Simulation summary

- RbAg4In6 intermetallic (P-6m2), external pressure of 8 GPa: DFT (r2SCAN) volume 21.6 Å³ per atom
- diindium pentatelluride (I4/m): DFT (PBEsol) (remark: doubtful) static dielectric constant 24.5